DFT results

o-SiP2 (Pbam), nanosheet, 2-layer / PBE+D3(BJ) / electron effective mass m*: 0.24 m_e
BN (P-6m2), nanosheet, 1-layer / GLLB-SC (remark: doubtful) / electron effective mass m*: 1.31 m_e
Bi2Sb2SeSTe4 (Cm) / optB88-vdW / electron effective mass m*: 0.18 m_e
YInAl2O6 (R3) / DFT (PBEsol) / electron effective mass m*: 0.37 m_e